Formula	Space group	Functional	Result	lab value
hexagonal BaSrPt2As2	P63/mmc	r2SCAN	density 8.52 g/cc; energy above the convex hull of competing phases 12 meV per atom; cohesive energy (E_coh) 4.63 eV/atom; DOS at EF 0.50 per eV per atom	-
cubic Hf2ReRu3Si2	Pn-3m	PBE	density 12.49 g/cc; cohesive energy (E_coh) 6.82 eV/atom; DOS at EF 0.56 per eV per atom	-
tetragonal Cu2IO6	P42/mnm	r2SCAN+rVV10	density 6.22 g/cc; energy above the convex hull of competing phases 0 meV per atom; cohesive energy (E_coh) 3.49 eV/atom; DOS at EF 0.24 per eV per atom	-
orthorhombic Ba2BiInS5	Cmc21	r2SCAN+rVV10	density 5.15 g/cc; energy above the convex hull of competing phases -21 meV per atom; cohesive energy (E_coh) 4.30 eV/atom	density 5.118 g/cm³ (single crystal, 293 K, X-ray density, single-crystal X-ray diffraction)
tetragonal Mn2Al	I4/mmm	r2SCAN	density 5.61 g/cc; cohesive energy (E_coh) 3.54 eV/atom; DOS at EF 0.77 per eV per atom	-
rhombohedral KSi2O4Cl	R-3m	r2SCAN+rVV10	density 2.02 g/cc; energy above the convex hull of competing phases 74 meV per atom; cohesive energy (E_coh) 5.70 eV/atom	-
tetragonal Sr2CoH5	I4mm	r2SCAN+rVV10	density 3.94 g/cc; energy above the convex hull of competing phases 42 meV per atom; cohesive energy (E_coh) 3.11 eV/atom	-
trigonal Li8Fe2Pd9	P-3m1	r2SCAN	density 7.17 g/cc; energy above the convex hull of competing phases 32 meV per atom; cohesive energy (E_coh) 3.43 eV/atom; DOS at EF 0.37 per eV per atom	-
tetragonal CeScSi	I4/mmm	PBE	density 4.95 g/cc; energy above the convex hull of competing phases 68 meV per atom; cohesive energy (E_coh) 4.89 eV/atom; DOS at EF 2.56 per eV per atom	-
monoclinic Li5Mn3O8	P2/m	r2SCAN+U	density 4.00 g/cc; energy above the convex hull of competing phases 43 meV per atom	-
tetragonal BaCo2Ge2	I4/mmm	r2SCAN	density 6.79 g/cc; DOS at EF 0.30 per eV per atom	-
orthorhombic RbFe2S3	Cmcm	r2SCAN+rVV10	density 3.52 g/cc; energy above the convex hull of competing phases -43 meV per atom; cohesive energy (E_coh) 4.24 eV/atom	-
tetragonal BaSr(O2)2	P4/mmm	r2SCAN+rVV10	density 5.28 g/cc; energy above the convex hull of competing phases 35 meV per atom; cohesive energy (E_coh) 4.72 eV/atom	-
tetragonal CaP2N4	I-4	r2SCAN	density 3.12 g/cc; energy above the convex hull of competing phases -189 meV per atom; cohesive energy (E_coh) 5.00 eV/atom	-
tetragonal La5Nb3N10	P4mm	r2SCAN	density 6.66 g/cc; energy above the convex hull of competing phases 24 meV per atom; cohesive energy (E_coh) 6.32 eV/atom; DOS at EF 0.01 per eV per atom	-
KAg2Br3	P-4m2	r2SCAN+rVV10	density 4.65 g/cc; energy above the convex hull of competing phases 55 meV per atom; cohesive energy (E_coh) 2.85 eV/atom	-